DFT results

r²SCAN run on CaYPt2P2 (No. 164) finished: bandwidth of hyperbolic dispersion = 0.35 eV, average imaginary part of the interband relative permittivity (800–2500 nm) = 25
r²SCAN run on Ba2SrCaPt (P4/mmm) finished: bandwidth of hyperbolic dispersion = 0.00 eV, average imaginary part of the interband relative permittivity (800–2500 nm) = 23
r²SCAN run on MoIr5 (No. 65) finished: bandwidth of hyperbolic dispersion = 0.00 eV, average imaginary part of the interband relative permittivity (800–2500 nm) = 89
r²SCAN run on VNi2Al3 (P4/mmm) finished: bandwidth of hyperbolic dispersion = 0.00 eV, average imaginary part of the interband relative permittivity (800–2500 nm) = 36